crystal, symmetry, functional, crystallographic density Dx [g/cm^3], mean nearest-neighbour (NN) spacing [Å], lattice parameter along the a axis [Å], b lattice parameter [Å], unit-cell parameter c [Å], mean separation ⟨d⟩ between carbon and its 4 closest neighbors [Å]
C₂Ge₅Pb, Pmm2, r²SCAN, 6.589, 2.050, 3.747, 7.474, 5.349, 2.118